DFT results

Compound; Symmetry; Case; Theory; Result
SrGd2Al2O7; I4/mmm; -; r2SCAN meta-GGA; "calculated widest gap in the density of states around EF 3.722 eV; calculated ε(lowest unoccupied) − ε(highest occupied) 3.722 eV"
Sn3HfO8; P2; -; DFT (PBEsol); "calculated widest gap in the density of states around EF 2.243 eV; calculated ε(lowest unoccupied) − ε(highest occupied) 2.243 eV"
Sn3TiS7Se; R3m; -; HSE03; "calculated widest gap in the density of states around EF 1.026 eV; calculated ε(lowest unoccupied) − ε(highest occupied) 1.026 eV"
lithium zinc phosphate; I-4; Ge atom occupying a P lattice site, 1/5 substitution; HSE06 hybrid DFT; "calculated widest gap in the density of states around EF 4.960 eV; calculated ε(lowest unoccupied) − ε(highest occupied) 0.374 eV; net spin magnetic moment per cell 1 μB; largest on-site spin moment 0.210 μB"
YSr2AsO6; R-3; Ge atom occupying an As lattice site, 1/4 substitution; HSE06 hybrid DFT; "calculated widest gap in the density of states around EF 5.649 eV; calculated ε(lowest unoccupied) − ε(highest occupied) 0.000 eV"
TiZr2HfS8; P1; Se atom occupying a S lattice site (site 8 of 8), 1/16 substitution; DD-r2SCANH; "calculated widest gap in the density of states around EF 1.282 eV; calculated ε(lowest unoccupied) − ε(highest occupied) 1.282 eV"
ordered Ge0.2Si0.8O2; F222; -; HSE06 hybrid DFT; "calculated widest gap in the density of states around EF 7.057 eV; calculated ε(lowest unoccupied) − ε(highest occupied) 7.057 eV"
Sc4C3; I-43d; -; r2SCAN meta-GGA; "calculated widest gap in the density of states around EF 0.582 eV; calculated ε(lowest unoccupied) − ε(highest occupied) 0.582 eV"